First-principles data

monoclinic HfO2, pair made of substitutional aluminum on the hafnium site and an interstitial copper atom (Al_Hf–Cu_i), charge -1, spin 1/2, about C1 symmetry, nucleus: Hf with 7 O at 2.08 to 2.28 Å and 1 Cu at 2.60 Å, 2.6 Å from the atom with the most spin by r2SCAN on HSE06 geometries (remark: this charge is never the stable one) → ∫(ρ↑ − ρ↓) dV over the atom's Voronoi cell 0.151 electrons